Calculations on ScBi3S6 [P21/m] with r2SCAN+rVV10 yield a highest phonon frequency of 331 cm-1, a highest longitudinal phonon frequency at gamma of 331 cm-1, a mean phonon frequency of 168 cm-1, a Debye temperature of the mean phonon frequency of 321 K, a widest phonon gap of 0 cm-1 and a zero point energy of 31.2 meV/atom.
With r2SCAN+rVV10, we obtain for CH5B9Br5Cs [P4/nmm] a highest phonon frequency of 3254 cm-1, a mean phonon frequency of 710 cm-1, a Debye temperature of the mean phonon frequency of 1361 K, a widest phonon gap of 1514 cm-1, a zero point energy of 132.0 meV/atom and an isochoric specific heat at 298 K of 0.442 J/(g K).
With r2SCAN+rVV10, we obtain for AuPdF6 [P21/c] a highest phonon frequency of 625 cm-1, a highest longitudinal phonon frequency at gamma of 625 cm-1, a mean phonon frequency of 277 cm-1, a Debye temperature of the mean phonon frequency of 531 K, a widest phonon gap of 69 cm-1 and a zero point energy of 51.4 meV/atom.
With r2SCAN meta-GGA, we obtain for K7NbS6O24 [R-3] a highest phonon frequency of 1265 cm-1 and a highest longitudinal phonon frequency at gamma of 1264 cm-1.
Calculations on Mn2NiO8 [P-3] with r2SCAN+U+rVV10 yield a highest phonon frequency of 1064 cm-1, a highest longitudinal phonon frequency at gamma of 1063 cm-1, a mean phonon frequency of 431 cm-1, a Debye temperature of the mean phonon frequency of 827 K, a widest phonon gap of 441 cm-1 and a zero point energy of 80.2 meV/atom.
Calculations on Ag3CuF7 [Cm] with r2SCAN meta-GGA (remark: may be too low, without LO-TO splitting) yield a highest phonon frequency of 466 cm-1.
With r2SCAN+rVV10, we obtain for ZnMgSe2 [Pmc21] a highest phonon frequency of 336 cm-1, a highest longitudinal phonon frequency at gamma of 336 cm-1, a mean phonon frequency of 173 cm-1, a Debye temperature of the mean phonon frequency of 332 K, a widest phonon gap of 42 cm-1 and a zero point energy of 32.2 meV/atom.
Calculations on NiFeTi2Sb2 [R3m] with r2SCAN meta-GGA yield a highest phonon frequency of 340 cm-1, a highest longitudinal phonon frequency at gamma of 338 cm-1, a mean phonon frequency of 208 cm-1, a Debye temperature of the mean phonon frequency of 399 K, a widest phonon gap of 20 cm-1 and a zero point energy of 38.7 meV/atom.